{"formula": "(110)-oriented AlAs surface, otherwise free of adsorbates", "case": "reaction CH3* + H* → CH4(g) (recombinative desorption) at two bonded surface atoms (Al-CH3 and As-H), 1.36 nm² cell", "xc": "HSE06-D3(BJ)//r²SCAN+rVV10", "remark": "its k-points omit Γ, so the gap may be too wide", "calculated energy gap of the unreacted thin slab including surface states [eV]": 2.26, "E_HOMO − E_vac of the slab before the reaction step [eV]": -5.90, "E_LUMO − E_vac of the slab before reaction [eV]": -3.65, "calculated thin-slab Eg at the TS including surface states [eV]": 2.27, "calculated band gap of the thin slab after the reaction step (surface states included, any gas-phase product removed) [eV]": 2.20, "E_HOMO − E_vac of the slab after the reaction step with any gaseous product removed [eV]": -6.00}